DFT results

Formula; Space group; Case; Theory; Result
PbCu2MoO6; #61; -; r2SCAN+U; "theoretical density 6.26 g/cm^3; energy above the convex hull of competing phases 104 meV/atom"
ordered Hf0.5Zr0.5N; #166; -; DFT-r2SCAN; "theoretical density 10.44 g/cm^3; energy above the convex hull of competing phases 50 meV/atom; cohesive energy E_c 7.33 eV per atom; DOS at the Fermi level 0.31 per eV per atom"
GaSCl; #198; -; DFT-r2SCAN; formation energy -1.03 eV per atom
MgCoB4; #65; spin-orbit: if heavy; linear response in r2SCAN; electron-phonon coupling constant λ 0.20
BaSrF; #129; (001) facet; DFT-r2SCAN; work function Φ 2.77 eV
ScTi4C4O; #139; -; DFT-r2SCAN; "modulus of rigidity (G) 183 GPa; E 436 GPa"
Ir3Sn2Bi; P-62m; (10-12) surface; DFT-r2SCAN; work function Φ 4.54 eV
Ti5VBe2B10; Amm2; -; DFT-r2SCAN; calculated E_g 0.00 eV